Computed values

crystal	symmetry	system	functional	remark	result
Hf5MnFe4	P4/mmm	(110) surface, 4.4 Å film	r2SCAN	-	average DOS within approximately ±0.2 eV of the Fermi level 1.010 states/eV per atom; electron spin polarization in an energy window around EF -44.32 %; maximum atom-resolved spin moment 3.225 Bohr magnetons
zinc-blende CdSe	-	Pt substitutional on Cd, substituted fraction x = 1/16	SevenNet-l3i5 (machine-learned potential)	-	energy of substitution 2.24 eV
Zr2InN	P63/mmc	C substituting for N, 1 in 8	r2SCAN	-	average DOS within approximately ±0.4 eV of the Fermi level 0.388 states/eV per atom
Ta2WCN2	P3m1	neutral Ta-on-W antisite, 24-atom cell	HSE06	-	average DOS within approximately ±0.4 eV of the Fermi level 0.166 states/eV per atom
monoclinic ZrCuAl2	#12	Ta substitutional on Zr (16-fold site), substituted fraction x = 1/9	PBEsol	-	energy of substitution 0.85 eV
Rh8AlGa7	R3	-	PET-OMAD-S+D3(BJ) (machine-learned potential)	-	transverse sound velocity vt of the polycrystalline aggregate 2.504 km s⁻¹; Debye temperature from elastic wave velocities 353.6 K
tetragonal BaFeRhP2	#119	(100) face, thickness t = 3.8 Å	PBEsol	doubtful	electron spin polarization in an energy window around EF -14.61 %
tetragonal Mg4CuO5	#87	-	PBEsol	doubtful	volume per atom 9.3 Å^3/atom
hexagonal BaAu2Sn	#194	Pb substitutional on Sn, substituted fraction x = 1/8	MACE-MPA-0 (machine-learned potential)	-	energy of substitution 0.35 eV
monoclinic ordered Zr0.5Ti0.5N	#12	(010) face, thickness t = 6.2 Å	optB88-vdW	-	average DOS within approximately ±0.2 eV of the Fermi level 0.530 states/eV per atom
rhombohedral HgB2SnO6	#148	neutral B vacancy, vs. pure elements, 40 atoms/cell	LDA	doubtful: it includes the strain energy of another functional's geometry	ΔEf 10.80 eV
rhombohedral GaAl6P4As3	#160	neutral As vacancy (site 2 of 3), calculated in a cell of 42 atoms	M08-SO	doubtful	total spin moment per cell 1 Bohr magnetons
Au5Zn4Ge	P4/mmm	(101) surface, 9.4 Å film	PBEsol	-	average nearest-neighbor distance ⟨dNN⟩ 2.630 Å; geometric slab thickness excluding atomic radii 8.460 Å; shortest nearest-neighbor distance 2.557 Å
AuAlS2	Ibam	-	PET-OMat-S+D3(BJ) (machine-learned potential)	-	bulk modulus B0 32 GPa
orthorhombic HMnNiO3	#36	Ag substitutional on Mn, substituted fraction x = 1/4	r²SCAN+rVV10	-	energy of substitution 5.18 eV
Nb6IrSn	Pm-3	As substituting for Sn, 1 in 4	PET-OMat-S (machine-learned potential)	-	energy of substitution -0.87 eV
orthorhombic Zr2TiGeO8	#44	(100) face, thickness t = 9.9 Å	r2SCAN	-	valence band maximum below the vacuum level 7.11 eV
trigonal SrPtWO6	#149	(11-20) face, thickness t = 7.9 Å	r2SCAN	doubtful: a missing or small moment may come from starting with too little spin, or none	valence band maximum below the vacuum level 5.95 eV
hexagonal Au2SnBi	#187	(11-20) face, thickness t = 4.5 Å	HSE06	doubtful: it includes the strain energy of another functional's geometry	surface energy 0.48 J m-2
tetragonal ordered Ga0.2Al0.8N	#87	(110) face, thickness t = 13.7 Å	LDA	-	electron affinity (EA) 2.80 eV
monoclinic Zr4AlGe7	#5	neutral Ge vacancy (site 1 of 5), calculated in a cell of 48 atoms	GAM	-	average DOS within approximately ±0.4 eV of the Fermi level 0.299 states/eV per atom
monoclinic NpSe3	#11	-	rVV10	-	average interlayer spacing 9.377 Å
TiNb2Ga2	P4/mbm	-	MACE-MPA-0 (machine-learned potential)	-	bulk modulus B0 161 GPa
tetragonal CaPtSiGe2	#107	Sc substitutional on Ca, substituted fraction x = 1/5	r2SCAN	-	average DOS within approximately ±0.4 eV of the Fermi level 0.293 states/eV per atom